Simulation summary

optB88-vdW//r2SCAN+rVV10 gives the reaction [C2H3O2]* + Ru(acac)3 → acac* + [C2H3O2]Ru(acac)2 (Ru(acac)3 = tris(acetylacetonato)ruthenium) at a full inhibitor layer of acetic acid (bound by AcOH + OH* → C2H3O2* + H2O; 0.7 per nm²) on methylated amorphous SiO2 (a model of SiOCH), with 2.8 Si-CH3 and 1.4 OH per nm² (1.45 nm² cell) (remark: not checked against measurements; a higher saddle may lie on the way; an unconfirmed saddle; crowded by its periodic images; one patch of a glass that a learned potential made; the slab may have a lower form) an activation energy from the adsorbed state of 2.50 eV.